{"formula": "YAsO3 (100)", "sg": "P2_1/c", "xc": "r²SCAN+rVV10", "IE (semilocal DFT) [eV]": 5.09, "semilocal EA [eV]": 2.19}
{"formula": "PbLaSnF7", "sg": "Cm", "xc": "r²SCAN", "E_f [eV per atom]": -3.2}
{"formula": "orthorhombic MnFeP", "sg": "Pnma", "xc": "PBE", "atomic volume [A^3/atom]": 11}
{"formula": "Si: the Si(001) surface with 3 O and 1 H added, structure f90dfb", "xc": "PBEsol", "total energy change from the initial state [eV]": 0.32}